When ordered Cd0.5Zn0.5SnO3 (R3, no. 146) is calculated with DFT (PBEsol), the calculated smallest direct gap is 1.278 eV.